Computed values

rev-vdW-DF2//r2SCAN+rVV10 gives the reaction Sr(OiPr)* + F* → Sr vacancy + SrF(OiPr)(g) at a top Sr atom (originally bonded to 7 F) on SrF₂(111) (in-plane supercell area: 1.29 nm2) (remark: not checked against measurements) an etch product desorption energy of 6.20 eV.

r2SCAN+rVV10 predicts that the reaction Zr(OiPr)4* → Zr(OiPr)4(g) at the added Zr atom (originally bonded to 6 F) on β-ZrF₄(100) + 1 ZrF₄ unit (in-plane supercell area: 1.54 nm2) (remark: not checked against measurements; a state may be metastable) has an etch product desorption energy of 3.40 eV.

r2SCAN+rVV10 gives the reaction Sn(SCH3)* + 3 F* → Sn vacancy + SnF3(SCH3)(g) at a top Sn atom (originally bonded to 6 F) on SnF₄(001) (in-plane supercell area: 1.65 nm2) (remark: not checked against measurements) an etch product desorption energy of 4.66 eV.

rev-vdW-DF2//r2SCAN+rVV10 gives the reaction Mg(SCH3)* + Cl* → Mg vacancy + MgCl(SCH3)(g) at a top Mg atom (originally bonded to 5 Cl) on MgCl2(10-14) (1.56 nm² cell) (remark: not checked against measurements) an etch product desorption energy of 3.31 eV.